First-principles data

We ran HSE06 on a vacancy of Ga next to interstitial F in wurtzite GaN in P63mc (charge +1, spin 3/2, about C3v symmetry, nucleus: Ga with 4 N at 1.94 to 1.96 Å, 4.71 Å from the atom with the most spin, mean of 6 alike) (remark: a state with opposed spins is lower; the ground state is unsure) and found that its e²qQ/h for ⁶⁹Ga is 2.42 MHz, its EFG asymmetry parameter η is 0.76, its local spin population from Voronoi analysis is 0.003 electrons, its atomic p spin population ρ_p (PAW sphere) is 0.003 electrons and its atomic d spin population ρ_d (PAW sphere) is 0.001 electrons.
We ran DD-PBE0 on HSE06 geometries on the Al_{Ga}–V_{Ga} complex in beta-gallia in #12 (charge -1, spin 1, on the Ga site with 4 O at a mean 1.84 Å and the Ga site with 4 O at a mean 1.84 Å, about C2h symmetry, nucleus: Ga with 6 O at 1.92 to 2.09 Å, 1.97 Å from the atom with the most spin, mean of 4 alike) and found that its e²qQ/h for ⁶⁹Ga is 12.0 MHz and its local spin population from Voronoi analysis is -0.006 electrons.